First-principles data

r²SCAN run on hexagonal CaPt3B [P-6m2] finished: volume = 15 Å³/atom
r2SCAN shifted to the HSE06 gap with spin–orbit coupling run on orthorhombic Na2Pb2(CO3)3 [Amm2] finished: onset of direct absorption at 1 per μm = 4.78 eV, calculated onset above band gap = 0.30 eV, onset of direct absorption at 10 per μm = 5.03 eV, direct absorption at 589 nm = 0.00 per μm, efficiency of an ideal solar cell 0.5 μm thick by direct absorption = 0.0 %
r²SCAN run on Ruddlesden–Popper Li2SrNb2O7 [Cmcm] finished: electron effective mass = 0.51 m_e
r²SCAN run on α-LaSc3(BO3)4 finished: elastic constant (C44) = 32.4 GPa, elastic constant (C55) = 61.1 GPa, elastic constant (C66) = 92.1 GPa, elastic constant (C15) = 6.7 GPa, elastic constant (C25) = 21.2 GPa, elastic constant (C35) = 32.7 GPa